Calculated properties

[HSE06 hybrid DFT] monoclinic ZrO2 (P21/c), Ge on Zr's site next to Hf on Zr's site, charge +1, spin 1/2, about C1 symmetry, nucleus: O with 1 Hf at 2.13 Å and 2 Zr at 2.21 to 2.22 Å, with the most spin: a_iso(¹⁷O) = -50.2 MHz, ¹⁷O dipolar hyperfine coupling T (A∥ = a_iso + 2T) = -119 MHz, quadrupolar coupling constant χ of oxygen-17 = -12.6 MHz, ηQ = 0.07, local spin population from Voronoi analysis = 0.767 electrons, atomic s spin population ρs (PAW sphere) = 0.012 electrons
[PBEsol on HSE06 geometries] monoclinic HfO2 (P21/c), Ti on Hf's site next to Zr on Hf's site, charge -1, spin 1/2, about C1 symmetry, nucleus: O with 1 Ti at 2.03 Å, 1 Zr at 2.03 Å and 1 Hf at 2.09 Å, 2.03 Å from the atom with the most spin: a_iso(¹⁷O) = 5.16 MHz, ¹⁷O dipolar hyperfine coupling T (A∥ = a_iso + 2T) = -1.51 MHz, quadrupolar coupling constant χ of oxygen-17 = -1.10 MHz, local spin population from Voronoi analysis = 0.015 electrons
[PBEsol on HSE06 geometries] alpha-alumina, pair made of Y substituting for Al and Y substituting for Al (Y_{Al}–Y_{Al}), charge -1, spin 1/2, about C1 symmetry, nucleus: O with 4 Al at 1.91 to 2.06 Å, 3.05 Å from the atom with the most spin: a_iso(¹⁷O) = -34.8 MHz, ¹⁷O dipolar hyperfine coupling T (A∥ = a_iso + 2T) = -0.49 MHz, quadrupolar coupling constant χ of oxygen-17 = 1.28 MHz, local spin population from Voronoi analysis = 0.020 electrons